DFT results

The reaction F(g) → F(surface) on initially bare RuAl(110), after adsorbing 16.0 F per nm² (1.00 nm² cell) was studied in RPBE//r2SCAN+rVV10 (remark: r2SCAN+rVV10 missed its lab check; a rebuilt layer, which a real surface needn't reach; r2SCAN+rVV10's magnetism here may be an artefact), where its mean reaction energy (from zero up to this coverage) equals -4.71 eV.

The reaction 1/2 H2(g) → H(surface) on initially bare Si(100), with buckled dimers (p(2×2)), after adsorbing 13.5 H per nm² (1.18 nm² cell) was studied in rev-vdW-DF2//r2SCAN+rVV10 (remark: r2SCAN+rVV10 missed its lab check on metals; a rebuilt layer, which a real surface needn't reach), where its mean reaction energy (from zero up to this coverage) equals -0.48 eV and its mean reaction energy (from 10.2 per nm² up to this coverage) equals 0.07 eV.